Relaxed structures from a DFT study of SiHI2 adsorbed on Si-terminated tetragonal MoSi2(112) precovered with 8.1 Cl per nm²

They can include metastable forms and reference structures, such as a clean host or a free molecule. Learned potentials proposed many of the starting structures, and made any amorphous part.

A slab (Cl10HI2Mo24Si61), relaxed in rev-vdW-DF2 with the first 48 atoms held:
98
Lattice="12.8556 0 0 -3.222 9.6417 0 0 0 25" pbc="T T F"
Si 3.178 3.18 6
Si 9.606 3.18 6
Si -0.039 6.394 6
Si 6.389 6.394 6
Si 3.172 9.608 6
Si 9.6 9.608 6
Si 5.609 2.397 6.673
Si 12.036 2.397 6.673
Si 2.392 5.611 6.673
Si 8.82 5.611 6.673
Si -0.825 8.825 6.673
Si 5.603 8.825 6.673
Mo 1.581 1.583 7.321
Mo 8.009 1.583 7.321
Mo 4.793 4.797 7.321
Mo 11.22 4.797 7.321
Mo 1.576 8.011 7.321
Mo 8.004 8.011 7.321
Si 3.982 0.769 7.968
Si 10.41 0.769 7.968
Si 0.765 3.983 7.968
Si 7.193 3.983 7.968
Si 3.977 7.197 7.968
Si 10.404 7.197 7.968
Si 3.196 3.199 8.641
Si 9.624 3.199 8.641
Si -0.02 6.413 8.641
Si 6.407 6.413 8.641
Si 3.191 9.627 8.641
Si 9.619 9.627 8.641
Mo 5.597 2.385 9.289
Mo 12.024 2.385 9.289
Mo 2.38 5.599 9.289
Mo 8.808 5.599 9.289
Mo -0.836 8.813 9.289
Mo 5.591 8.813 9.289
Si 1.57 1.571 9.937
Si 7.997 1.571 9.937
Si 4.781 4.785 9.937
Si 11.209 4.785 9.937
Si 1.564 7.999 9.937
Si 7.992 7.999 9.937
Si 4 0.787 10.609
Si 10.428 0.787 10.609
Si 0.784 4.001 10.609
Si 7.212 4.001 10.609
Si 3.995 7.215 10.609
Si 10.423 7.215 10.609
Mo 3.176 3.188 11.23
Mo 6.398 6.401 11.234
Mo 3.179 9.62 11.232
Mo 9.606 9.602 11.221
Mo 9.62 3.188 11.251
Mo -0.036 6.42 11.263
Si 2.413 5.624 11.857
Si 8.793 5.611 11.9
Si 5.62 8.799 11.877
Si 5.606 2.407 11.975
Si 12.028 2.365 12.01
Si -0.851 8.824 11.972
Si 1.548 1.632 12.608
Si 11.241 4.813 12.65
Si 8.012 8.036 12.616
Si 8.03 1.6 12.666
Si 4.858 4.84 12.705
Si 1.58 8.045 12.753
Mo 0.843 4.025 13.139
Mo 4.012 7.248 13.118
Mo 4.007 0.839 13.176
Mo 10.43 0.767 13.17
Mo 7.24 4.003 13.176
Mo 10.365 7.239 13.188
Si 3.237 3.291 13.746
Si 9.584 3.378 13.777
Si 0.201 6.295 13.762
Si 3.171 9.605 13.76
Si 6.108 6.283 14.316
Si 9.261 9.353 14.319
Si 1.978 0.027 14.51
Si 2.579 5.621 14.482
Si 8.537 5.913 14.451
Si 5.531 9.005 14.49
Si 11.059 2.108 15.116
Si 4.772 1.748 15.291
Cl 0.087 3.179 15.411
Cl -1.141 6.717 15.369
Cl 6.679 2.823 15.471
Cl 5.574 5.809 16.31
Cl 8.937 8.89 16.424
Cl 8.906 5.497 16.482
Cl 2.139 5.721 16.535
Cl 5.266 9.113 16.569
Cl 3.714 2.898 16.707
Si -1.016 9.43 17.009
Cl 10.412 2.221 17.065
I 1.625 9.361 17.23
H -1.218 8.092 17.63
I 1.324 1.319 18.735

A slab (Cl10HI2Mo24Si61), relaxed in rev-vdW-DF2 with the first 48 atoms held:
98
Lattice="12.8556 0 0 -3.222 9.6417 0 0 0 25" pbc="T T F"
Si 3.178 3.18 6
Si 9.606 3.18 6
Si -0.039 6.394 6
Si 6.389 6.394 6
Si 3.172 9.608 6
Si 9.6 9.608 6
Si 5.609 2.397 6.673
Si 12.036 2.397 6.673
Si 2.392 5.611 6.673
Si 8.82 5.611 6.673
Si -0.825 8.825 6.673
Si 5.603 8.825 6.673
Mo 1.581 1.583 7.321
Mo 8.009 1.583 7.321
Mo 4.793 4.797 7.321
Mo 11.22 4.797 7.321
Mo 1.576 8.011 7.321
Mo 8.004 8.011 7.321
Si 3.982 0.769 7.968
Si 10.41 0.769 7.968
Si 0.765 3.983 7.968
Si 7.193 3.983 7.968
Si 3.977 7.197 7.968
Si 10.404 7.197 7.968
Si 3.196 3.199 8.641
Si 9.624 3.199 8.641
Si -0.02 6.413 8.641
Si 6.407 6.413 8.641
Si 3.191 9.627 8.641
Si 9.619 9.627 8.641
Mo 5.597 2.385 9.289
Mo 12.024 2.385 9.289
Mo 2.38 5.599 9.289
Mo 8.808 5.599 9.289
Mo -0.836 8.813 9.289
Mo 5.591 8.813 9.289
Si 1.57 1.571 9.937
Si 7.997 1.571 9.937
Si 4.781 4.785 9.937
Si 11.209 4.785 9.937
Si 1.564 7.999 9.937
Si 7.992 7.999 9.937
Si 4 0.787 10.609
Si 10.428 0.787 10.609
Si 0.784 4.001 10.609
Si 7.212 4.001 10.609
Si 3.995 7.215 10.609
Si 10.423 7.215 10.609
Mo 9.613 3.184 11.231
Mo 6.394 6.409 11.227
Mo 3.195 3.213 11.279
Mo -0.029 6.418 11.264
Mo 3.204 9.606 11.28
Mo 9.605 9.602 11.251
Si 5.633 2.415 11.858
Si 2.402 5.615 11.871
Si 8.825 5.611 11.864
Si -0.826 8.823 11.947
Si 12.014 2.393 11.998
Si 5.598 8.81 11.955
Si 1.559 1.627 12.623
Si 4.834 4.853 12.59
Si 8.055 7.967 12.598
Si 11.206 4.778 12.707
Si 1.591 8.045 12.704
Si 8.038 1.596 12.796
Mo 3.995 0.841 13.098
Mo 7.214 4.039 13.127
Mo 10.473 0.775 13.207
Mo 0.822 4.009 13.168
Mo 4.018 7.174 13.199
Mo 10.397 7.218 13.154
Si 0.238 6.308 13.74
Si 6.253 0.228 13.79
Si 9.578 3.245 13.808
Si 9.578 9.578 13.818
Si 3.236 3.176 13.879
Si 8.661 5.823 14.441
Si 6.085 6.02 14.391
Si 5.646 2.554 14.494
Si 2.585 5.486 14.491
Si 6.38 8.43 14.523
Si 2.151 0.063 14.589
Cl -1.053 6.885 15.349
Si 11.172 1.647 15.45
Cl -0.167 3.328 15.398
Cl 3.535 8.533 15.373
Cl 5.521 5.464 16.35
Cl 6.099 2.185 16.506
Cl 2.128 5.777 16.527
Cl 8.891 5.815 16.515
Cl 6.398 8.543 16.619
Cl 9.803 2.512 16.795
H 1.03 9.372 16.814
Si 2.806 0.098 16.899
Cl 12.313 0.54 16.858
I 2.659 2.457 17.579
I -1.339 8.267 18.653

A slab (Cl10HI2Mo24Si61), relaxed in rev-vdW-DF2 with the first 48 atoms held:
98
Lattice="12.8556 0 0 -3.222 9.6417 0 0 0 25" pbc="T T F"
Si 3.178 3.18 6
Si 9.606 3.18 6
Si -0.039 6.394 6
Si 6.389 6.394 6
Si 3.172 9.608 6
Si 9.6 9.608 6
Si 5.609 2.397 6.673
Si 12.036 2.397 6.673
Si 2.392 5.611 6.673
Si 8.82 5.611 6.673
Si -0.825 8.825 6.673
Si 5.603 8.825 6.673
Mo 1.581 1.583 7.321
Mo 8.009 1.583 7.321
Mo 4.793 4.797 7.321
Mo 11.22 4.797 7.321
Mo 1.576 8.011 7.321
Mo 8.004 8.011 7.321
Si 3.982 0.769 7.968
Si 10.41 0.769 7.968
Si 0.765 3.983 7.968
Si 7.193 3.983 7.968
Si 3.977 7.197 7.968
Si 10.404 7.197 7.968
Si 3.196 3.199 8.641
Si 9.624 3.199 8.641
Si -0.02 6.413 8.641
Si 6.407 6.413 8.641
Si 3.191 9.627 8.641
Si 9.619 9.627 8.641
Mo 5.597 2.385 9.289
Mo 12.024 2.385 9.289
Mo 2.38 5.599 9.289
Mo 8.808 5.599 9.289
Mo -0.836 8.813 9.289
Mo 5.591 8.813 9.289
Si 1.57 1.571 9.937
Si 7.997 1.571 9.937
Si 4.781 4.785 9.937
Si 11.209 4.785 9.937
Si 1.564 7.999 9.937
Si 7.992 7.999 9.937
Si 4 0.787 10.609
Si 10.428 0.787 10.609
Si 0.784 4.001 10.609
Si 7.212 4.001 10.609
Si 3.995 7.215 10.609
Si 10.423 7.215 10.609
Mo 6.401 6.405 11.22
Mo 3.205 9.624 11.245
Mo 3.192 3.205 11.268
Mo 9.602 3.185 11.256
Mo -0.032 6.407 11.273
Mo 9.601 9.612 11.254
Si 5.622 2.415 11.853
Si 2.41 5.612 11.875
Si 8.804 5.611 11.941
Si -0.81 8.812 11.95
Si 5.61 8.814 11.891
Si 12.044 2.388 11.974
Si 4.842 4.829 12.631
Si 7.981 8.06 12.557
Si 1.601 1.62 12.651
Si 7.995 1.588 12.723
Si 11.237 4.832 12.676
Si 1.588 8.039 12.777
Mo 4.034 0.824 13.106
Mo 4.033 7.229 13.132
Mo 10.45 0.785 13.24
Mo 0.841 4 13.163
Mo 7.162 4.024 13.154
Mo 10.369 7.252 13.171
Si 9.99 3.14 13.755
Si 0.242 6.29 13.795
Si 3.158 9.599 13.814
Si 9.576 9.605 13.813
Si 3.229 3.217 13.865
Si 5.657 2.373 14.441
Si 6.014 6.139 14.391
Si 2.588 5.632 14.523
Si 8.36 6.539 14.528
Si 5.604 8.877 14.51
Si -1.044 9.609 14.558
Cl 8.51 3.732 15.21
Cl -0.023 3.168 15.411
Cl -1.162 6.724 15.371
Si 11.289 1.476 15.533
Cl 5.535 5.536 16.358
Cl 6.003 2.137 16.489
Cl 2.154 5.837 16.569
Cl 8.675 6.565 16.599
Cl 5.382 8.931 16.586
Cl 12.351 0.105 16.743
H 1.111 9.329 16.726
Si -0.348 9.622 16.875
Cl 10.296 2.338 17.173
I 2.623 2.306 17.652
I -1.116 8.105 18.67

A slab (Cl10HI2Mo24Si61), relaxed in rev-vdW-DF2 with the first 48 atoms held:
98
Lattice="12.8556 0 0 -3.222 9.6417 0 0 0 25" pbc="T T F"
Si 3.178 3.18 6
Si 9.606 3.18 6
Si -0.039 6.394 6
Si 6.389 6.394 6
Si 3.172 9.608 6
Si 9.6 9.608 6
Si 5.609 2.397 6.673
Si 12.036 2.397 6.673
Si 2.392 5.611 6.673
Si 8.82 5.611 6.673
Si -0.825 8.825 6.673
Si 5.603 8.825 6.673
Mo 1.581 1.583 7.321
Mo 8.009 1.583 7.321
Mo 4.793 4.797 7.321
Mo 11.22 4.797 7.321
Mo 1.576 8.011 7.321
Mo 8.004 8.011 7.321
Si 3.982 0.769 7.968
Si 10.41 0.769 7.968
Si 0.765 3.983 7.968
Si 7.193 3.983 7.968
Si 3.977 7.197 7.968
Si 10.404 7.197 7.968
Si 3.196 3.199 8.641
Si 9.624 3.199 8.641
Si -0.02 6.413 8.641
Si 6.407 6.413 8.641
Si 3.191 9.627 8.641
Si 9.619 9.627 8.641
Mo 5.597 2.385 9.289
Mo 12.024 2.385 9.289
Mo 2.38 5.599 9.289
Mo 8.808 5.599 9.289
Mo -0.836 8.813 9.289
Mo 5.591 8.813 9.289
Si 1.57 1.571 9.937
Si 7.997 1.571 9.937
Si 4.781 4.785 9.937
Si 11.209 4.785 9.937
Si 1.564 7.999 9.937
Si 7.992 7.999 9.937
Si 4 0.787 10.609
Si 10.428 0.787 10.609
Si 0.784 4.001 10.609
Si 7.212 4.001 10.609
Si 3.995 7.215 10.609
Si 10.423 7.215 10.609
Mo 3.194 3.22 11.241
Mo 9.591 3.182 11.231
Mo -0.031 6.409 11.249
Mo 9.608 9.6 11.236
Mo 6.388 6.403 11.253
Mo 3.2 9.609 11.279
Si 5.615 2.398 11.855
Si 8.894 5.527 11.879
Si 2.365 5.629 11.88
Si -0.819 8.825 11.87
Si 5.602 8.782 11.926
Si 12.036 2.434 11.968
Si 8.036 1.635 12.62
Si 4.817 4.843 12.611
Si 7.966 8.164 12.595
Si 1.583 1.585 12.691
Si 1.546 8.015 12.654
Si 11.24 4.816 12.806
Mo 4.005 0.805 13.081
Mo 10.47 0.851 13.183
Mo 0.833 4.014 13.16
Mo 7.14 4.019 13.216
Mo -2.378 7.252 13.186
Mo 3.977 7.205 13.297
Si 3.188 3.141 13.773
Si 0.009 6.443 13.826
Si -3.204 9.63 13.794
Si 6.331 0.086 13.907
Si 9.922 3.181 13.852
Si 8.084 6.318 13.975
Si 5.444 2.527 14.473
Si 2.551 5.397 14.48
Si -0.856 9.044 14.475
Si 5.48 9.314 14.488
Si 5.851 6.064 14.574
Cl 8.331 3.474 15.349
Cl 0.152 3.018 15.405
Si 11.357 1.446 15.475
Cl 9.659 6.426 15.493
Cl 2.856 8.104 15.486
Cl 5.495 2.334 16.55
Cl 2.502 5.157 16.555
Cl 5.908 5.789 16.643
Cl 5.541 9.25 16.575
Cl 8.967 9.452 16.576
Si -0.327 9.105 16.834
H 1.145 9.276 16.894
Cl 10.546 2.409 17.168
I -0.748 6.929 17.941
I 2.128 1.373 18.185

A slab (Cl10Mo24Si60), relaxed in rev-vdW-DF2 with the first 48 atoms held:
94
Lattice="12.8556 0 0 -3.222 9.6417 0 0 0 25" pbc="T T F"
Si 3.178 3.18 6
Si 9.606 3.18 6
Si -0.039 6.394 6
Si 6.389 6.394 6
Si 3.172 9.608 6
Si 9.6 9.608 6
Si 5.609 2.397 6.673
Si 12.036 2.397 6.673
Si 2.392 5.611 6.673
Si 8.82 5.611 6.673
Si -0.825 8.825 6.673
Si 5.603 8.825 6.673
Mo 1.581 1.583 7.321
Mo 8.009 1.583 7.321
Mo 4.793 4.797 7.321
Mo 11.22 4.797 7.321
Mo 1.576 8.011 7.321
Mo 8.004 8.011 7.321
Si 3.982 0.769 7.968
Si 10.41 0.769 7.968
Si 0.765 3.983 7.968
Si 7.193 3.983 7.968
Si 3.977 7.197 7.968
Si 10.404 7.197 7.968
Si 3.196 3.199 8.641
Si 9.624 3.199 8.641
Si -0.02 6.413 8.641
Si 6.407 6.413 8.641
Si 3.191 9.627 8.641
Si 9.619 9.627 8.641
Mo 5.597 2.385 9.289
Mo 12.024 2.385 9.289
Mo 2.38 5.599 9.289
Mo 8.808 5.599 9.289
Mo -0.836 8.813 9.289
Mo 5.591 8.813 9.289
Si 1.57 1.571 9.937
Si 7.997 1.571 9.937
Si 4.781 4.785 9.937
Si 11.209 4.785 9.937
Si 1.564 7.999 9.937
Si 7.992 7.999 9.937
Si 4 0.787 10.609
Si 10.428 0.787 10.609
Si 0.784 4.001 10.609
Si 7.212 4.001 10.609
Si 3.995 7.215 10.609
Si 10.423 7.215 10.609
Mo 9.611 3.188 11.238
Mo 6.393 6.408 11.232
Mo 9.601 9.601 11.24
Mo 3.193 3.2 11.265
Mo -0.029 6.414 11.266
Mo 3.197 9.608 11.277
Si 5.644 2.415 11.856
Si 2.4 5.625 11.871
Si 8.822 5.605 11.862
Si -0.799 8.793 11.887
Si 5.592 8.816 11.949
Si 12.007 2.4 12.001
Si 1.535 1.655 12.571
Si 4.834 4.853 12.61
Si 8.046 7.953 12.597
Si 11.212 4.788 12.73
Si 1.598 8.035 12.699
Si 8.04 1.597 12.819
Mo 4.016 0.843 13.117
Mo 7.213 4.031 13.14
Mo 10.469 0.785 13.207
Mo 0.824 4.014 13.169
Mo 4.019 7.178 13.209
Mo 10.408 7.235 13.167
Si 6.291 0.231 13.811
Si 3.228 3.172 13.819
Si 9.602 3.241 13.817
Si 0.256 6.331 13.777
Si 9.495 9.543 13.828
Si -1.114 9.535 14.259
Si 8.721 5.757 14.444
Si 6.126 6.042 14.384
Si 5.598 2.568 14.513
Si 2.624 5.445 14.495
Si 6.342 8.445 14.501
Cl -0.083 3.271 15.417
Cl -1.042 6.985 15.401
Cl 3.436 8.497 15.409
Si 11.248 1.61 15.461
Cl 5.609 5.492 16.353
Cl 8.947 5.779 16.518
Cl 5.611 2.158 16.568
Cl 2.253 5.53 16.555
Cl 6.367 8.607 16.595
Cl 12.491 0.433 16.769
Cl 9.949 2.436 16.883
